Q: What does DFT (PBEsol) give for Heusler Co2MnSb (Fm-3m, cubic)?
A: The average electron speed at the Fermi level is 3.526 10⁵ m/s, the modulus of rigidity (Hill average) is 75.79 GPa, the E_VRH is 199.2 GPa, the C11 is 237.5 GPa, the C12 is 149.8 GPa and the C44 is 109.3 GPa.

Q: What does PET-OMAD-S (machine-learned potential) give for AgCuAl (R3m)?
A: The min. optical phonon freq. at Γ (imag. as negative) is 89.96 1/cm.